Compound & Case & Theory & Remark & Result \\
\hline
reaction CH3C(a) → CH2C(a) + H(a) on Al-terminated γ-TiAl(110) & - & optB88-vdW//rev-vdW-DF2 & the same calculation in rev-vdW-DF2 missed its lab check & activation barrier from the adsorbed reactant 0.93 eV \\
CH3C(CH3)OH* → CH3C(CH2)OH* + H* on Ru(0001) & - & r²SCAN+rVV10//rev-vdW-DF2 & the same calculation in rev-vdW-DF2 missed its lab check & activation barrier from the adsorbed reactant 0.50 eV \\
*NCH2CHN → *NCHCHN + *H on the Al/Ni-terminated NiAl(110) facet & - & r²SCAN+rVV10//rev-vdW-DF2 & the same calculation in rev-vdW-DF2 missed its lab check & activation barrier from the adsorbed reactant 0.88 eV \\
formation of CHC* and H* from C2H2* on the Ni/Si-terminated NiSi(111) slab at an initial coverage of 13.0 Si* per nm² & in-plane cell area 1.16 nm² & r²SCAN+rVV10//rev-vdW-DF2 & the same calculation in rev-vdW-DF2 missed its lab check on clean surfaces' barriers & activation barrier from the adsorbed reactant 1.84 eV; reverse activation barrier from the separately adsorbed products 1.24 eV; energy of the transition state relative to the gas-phase reactant -0.99 eV; energy of the transition state less that on the clean surface, both relative to the gas 0.20 eV \\